First-principles data

## amorphous InGaZnO4 generated with a cooling rate of 270 K/ps, O atom (bonded to 3 Ga at 1.89 to 1.94 Å), defect-free, melt-quenched sample 1
HSE06 on r2SCAN geometries results
remark: such values missed their lab check; a learned potential made the glass
quadrupole coupling C_Q of ¹⁷O: 5.11 MHz